{"compound": "Al2O3-covered GaN(0001)", "system": "N atom (bonded to 4 Ga at 1.94 to 2.06 Å; 2.3 Å from the defect's centre; 1.4 Å into the GaN from the interface at the Ga face (0001) of GaN) at interstitial H (charge -1; 2.7 Å into the GaN from the interface at the Ga face (0001) of GaN) in a stack", "method": "r²SCAN ΔSCF on HSE06 geometries", "remark": "atoms' shifts narrowly missed their lab check; one small model of the interface; the glass has partly ordered", "core-level N 1s binding-energy shift (relative to the mean line inside the GaN without the defect) [eV]": -0.48}
{"compound": "w-aluminium nitride", "system": "Au_Al defect, charge -2, atom: N with 3 Al at 1.81 Å and 1 Au at 2.29 Å, 2.3 Å from the defect", "method": "r²SCAN ΔSCF", "remark": "such values missed their lab check", "core-level N 1s binding-energy shift (relative to the perfect crystal) [eV]": -2.04, "initial-state part of the N 1s shift (relative to the perfect crystal) [eV]": -1.71, "final-state (screening) part of the N 1s shift (relative to the perfect crystal) [eV]": -0.33}
{"compound": "α-cristobalite SiO2(101) with 4.9 single silanols per nm²", "system": "N atom (in C7H14HfN3; bonded to H, N and Hf; accepting an H bond from O, donating an H bond to O) of the adsorbed product of the step O-Hf(C5H5)(NMe2)2* + N2H4 → O-Hf(C5H5)(NMe2)(NHNH2)* + HNMe2 (earlier: HfCp(NMe2)3 binds at O-H and loses NMe2 as HNMe2), coverage 0.61 per nm²", "method": "r²SCAN ΔSCF on r²SCAN+rVV10 geometries", "remark": "not checked against measurements; the product may have lower forms", "core-level N 1s binding-energy shift (relative to N bonded to 2 H and N in gaseous N2H4) [eV]": -1.39, "initial-state part of the N 1s shift (relative to N bonded to 2 H and N in gaseous N2H4) [eV]": 0.74, "final-state (screening) part of the N 1s shift (relative to N bonded to 2 H and N in gaseous N2H4) [eV]": -2.13}
{"compound": "clean (-111)-oriented monoclinic HfO2 surface", "system": "N atom (in C6H18N3Sn; bonded to 2 C and Sn, and to Hf of the surface; one of 2 alike) of the adsorbed product of the step Sn(NMe2)4 → Sn(NMe2)3* + NMe2*, surface concentration Γ = 0.76 nm⁻²", "method": "r²SCAN ΔSCF on r²SCAN+rVV10 geometries", "remark": "not checked against measurements; the product may have lower forms", "core-level N 1s binding-energy shift (relative to N bonded to 2 C and Sn in gaseous Sn(NMe2)4) [eV]": 0.64, "initial-state part of the N 1s shift (relative to N bonded to 2 C and Sn in gaseous Sn(NMe2)4) [eV]": 1.90, "final-state (screening) part of the N 1s shift (relative to N bonded to 2 C and Sn in gaseous Sn(NMe2)4) [eV]": -1.26}
{"compound": "wurtzite GaN", "space_group": "P63mc", "system": "interstitial Ag, charge +1, atom: N with 3 Ga at 1.87 to 1.95 Å and 1 Ag at 2.06 Å, 2.1 Å from the defect", "method": "r²SCAN ΔSCF", "remark": "such values missed their lab check", "core-level N 1s binding-energy shift (relative to the perfect crystal) [eV]": -0.49, "initial-state part of the N 1s shift (relative to the perfect crystal) [eV]": -0.32, "final-state (screening) part of the N 1s shift (relative to the perfect crystal) [eV]": -0.17}
{"compound": "bare (0001)-oriented β-Si3N4 surface", "system": "N atom (bonded to C and Ta) of intact adsorbed Ta(NtBu)(NEt2)3, surface concentration Γ = 0.67 nm⁻²", "method": "r²SCAN ΔSCF on r²SCAN+rVV10 geometries", "remark": "not checked against measurements; the surface is metastable, as it has a lower form", "core-level N 1s binding-energy shift (relative to N bonded to C and Ta in gaseous Ta(NtBu)(NEt2)3) [eV]": 1.48, "initial-state part of the N 1s shift (relative to N bonded to C and Ta in gaseous Ta(NtBu)(NEt2)3) [eV]": 2.42, "final-state (screening) part of the N 1s shift (relative to N bonded to C and Ta in gaseous Ta(NtBu)(NEt2)3) [eV]": -0.94}